Simulation summary

With ωB97M-V/C-PCM//B3LYP-D4 with no outer waters and a literature proton hydration energy, we obtain for the aqueous-phase conversion of [CuO(H2O)4]⁺ to [Cu(OH)3(H2O)] with release of H2O and H⁺ (remark: the same calculation in ωB97M-V/SMD missed its lab check) a pK_a at 25 °C of 0.8.
Calculations on an O atom (bonded to 1 In, 1 Ga and 1 Zn; 2.73 Å from the defect) at interstitial H (charge -1; as H on metal; nearest metals Zn at 1.6 Å, In at 2.1 Å, Zn at 2.6 Å, Zn at 2.7 Å and Zn at 3.1 Å) in amorphous 3:1:2 indium-gallium-zinc oxide with r2SCAN (remark: not checked against measurements; a learned potential made the glass; usually not the lowest form at this charge; without the cell's charged background, about 0.2 eV higher per unit of positive charge; with the core hole its sign may differ) yield an initial-state O 1s binding energy relative to the average for oxygen in the defect-free film of -0.39 eV and a ΔEB(O 1s, initial state) with respect to the same site in the defect-free cell of 0.09 eV.
With rev-vdW-DF2//r2SCAN+rVV10, we obtain for WF6 adsorbed on dried amorphous SiO2, with strained, exposed Si and 1.4 free OH per nm² (coverage 0.69 per nm², intact) (remark: the same calculation in r2SCAN+rVV10 missed its lab check; one small patch, and a learned potential made the glass; the surface is metastable, as it has a lower form; at best metastable, as a reacted form is lower in r2SCAN+rVV10) an electronic adsorption energy ΔE_ads, exothermic negative of -0.36 eV.
Calculations on the first intermediate in the aqueous cleavage of the Si-O bond of Si(OSiH3)F2-OSiH3 (a cluster model of SiO2) by HF with H3O⁺ (3 further explicit waters, etchant at 1 mol/L, its parts already together, associative path; at this point: adduct) with B3LYP-D4/C-PCM yield a Si–O distance to the leaving group of 1.683 Å.
With HSE06, we obtain for sulfur at the oxygen position (S_O) in cubic indium(III) oxide (charge +1, spin 1/2, about C1 symmetry, nucleus: In with 5 O at 2.09 to 2.22 Å and 1 S at 2.81 Å, 2.81 Å from the atom with the most spin) (remark: this charge is never the stable one; the isotropic part lacks core polarization) a smallest-magnitude principal value of the ¹¹⁵In hyperfine tensor of -31.8 MHz, a principal ¹¹⁵In hyperfine coupling constant of intermediate magnitude of -57.3 MHz and a principal ¹¹⁵In hyperfine coupling constant of largest magnitude of -58.3 MHz.
With r2SCAN+rVV10, we obtain for the removal of one surface atom as SiH2(g) on Si(111)(2×2) + 5.2 H/nm², adsorbed on the bare adatom–rest-atom surface (cell area 1.53 nm²) (remark: not checked against measurements; a rebuilt layer, which a real surface needn't reach; an upper bound) a ΔE_rem (minimum over sites found, any ligands supplied by the surface) of 5.24 eV.
With r2SCAN-D4//ωB97X-D3(BJ), we obtain for the dipolar dissociation (DD) channel e⁻ + IrO(OH) → [OH]⁻ + [IrO]⁺ + e⁻ (gas phase) (remark: not checked against measurements) a thermodynamic threshold energy at 0 K of 12.18 eV.
With optB88-vdW on rev-vdW-DF2 geometries, we obtain for an ordered monolayer of the thiol C8H18S (R-SH → RS* + H*, R = octyl, H* on a surface anion) on bare monoclinic HfO2(-111) (4.58 molecules per nm², 2 per cell) (remark: this kind of calculation missed its lab check; such changes were mostly too negative; protons moved, so the layer isn't quite the equation's product) a surface-dipole contribution to the work function change on coating (vacuum-level step, no band bending) of -0.72 eV.
With PBE0-D3(BJ)/SMD//B3LYP-D4 with no outer waters, we obtain for the aqueous conversion of [Cu(C4H4O6)(H2O)3] (octahedral, doublet, ligand bound by 1 alcohol OH and 2 carboxyl O, protonated at alcohol O and coordinated alcohol O) to [Cu(C4H4O6)(H2O)4] (square pyramidal, doublet, ligand bound by 1 carboxyl O, protonated at alcohol O ×2) (balanced by liquid water; ligand, in any protonation state: L-tartrate) (remark: not checked against measurements) a ΔG°(25 °C) of 12.6 kJ/mol.
Calculations on one added water molecule (whole or as two hydroxyls) in amorphous In-Ga-Zn oxide (In:Ga:Zn = 2:1:3) (at a site beside a void where it rests at charge 0 as two hydroxyls, with O bonded to Zn at 1.97 Å, Zn at 2.08 Å, In at 2.26 Å, and O bonded to Ga at 1.84 Å, Zn at 2.04 Å, Fermi level at the conduction band minimum, against water vapour) with DD-PBE0 (remark: a learned potential made the glass; not checked against measurements, and a related check on crystals missed; without dispersion; one site in one model) yield a formation energy at charge 0 of -0.79 eV.
With PBEsol, we obtain for the band of the wag of NH2 bonded to Al and Hf (mixed with the twist of NH2 bonded to Al and Hf; 2 modes per cell) at the reacting site after the step N-H* + Hf(NEtMe)4 → N-Hf(NEtMe)3* + HNEtMe on AlN(10-10) with NH2 and H coadsorbed one per site on all first-layer Al and N atoms respectively (simulation cell of 0.9 nm²) (remark: the product may have lower forms) an intensity-weighted ⟨ν̃_harm⟩ of 822 1/cm.
With RPBE on rescaled rev-vdW-DF2 geometries, we obtain for Cu in place of one Pt atom 2.3 Å below the Pt(111) surface (remark: the same calculation in rev-vdW-DF2 missed its lab check on pure metals) a formation energy of substitutional Cu on the Pt site (referenced to the elemental solids) of -0.60 eV and a solute segregation energy (zero at the corresponding site 4.6 Å deep, negative where this site is more stable) of -0.07 eV.
With rev-vdW-DF2, we obtain for the reaction Ni(cyclo[C(CHCH3)CHCHCHCH])* → Ni* + cyclo[C(CHCH3)CHCHCHCH]* on Ni/Si-terminated NiSi(111) (remark: the saddle has no imaginary mode on a rigid slab; the surface itself rearranges; the saddle is mainly another motion than the bond's breaking) a Ni-C bond length in the transition state (breaking bond) of 2.14 Å, a net atomic Bader charges summed over the adsorbate in the transition state of -1.37 e and a ZPVE correction to the forward barrier height of -0.02 eV.
Calculations on H_i in amorphous InGaZnO4 with a low mass density of 4.75 g/cm³ (total charge -1, r(H–Ga) = 1.68 Å, r(H–Zn) = 1.83 Å, r(H···O) = 2.55 Å to the nearest O) with r2SCAN (remark: a learned potential made the glass; this method's wavenumbers just missed their lab check) yield an ω_max of H (harmonic) of 1478 1/cm and a QTAIM charge of H of -0.45 e.
With HSE06 on r2SCAN geometries, we obtain for an O atom (bonded to 3 In and 1 Zn at 2.02 to 2.21 Å) in amorphous In-Ga-Zn oxide (In:Ga:Zn = 2:1:1) (defect-free, quenched sample 1) (remark: such values missed their lab check; a learned potential made the glass) a nuclear quadrupole coupling constant C_Q of ¹⁷O of 2.10 MHz.
Calculations on an added oxygen atom in amorphous MoN (in one cell, at the highest saddle of the easiest endless path, with nearby atoms Mo 1.99, Mo 2.11, Mo 2.12, Mo 2.17 Å away, without zero-point energy) with RPBE on rescaled r2SCAN geometries (remark: not checked against measurements; a most stable site has a host atom moved to another place, and a lower one may have been missed; an unconverged hop may be higher; for H in metallic glasses such barriers are mostly above the measured ones; a learned potential made the glass) yield an activation energy for diffusion of 2.17 eV.